Calculated properties

1. Zn3AuAgRh in I4/mmm, #139: PBEsol density of states within about 0.4 eV of the Fermi energy 0.266 states/eV per atom, Hill shear modulus 43.25 GPa, modulus of elasticity (Hill average) 117.9 GPa, maximum zone-centre vibrational frequency of the computational cell 241.6 1/cm, mixing enthalpy with respect to P4/mmm RhAu2Zn3 and P4/mmm RhAg2Zn3 -14.48 meV atom⁻¹, Poisson's ratio from the Hill-averaged bulk and shear moduli 0.364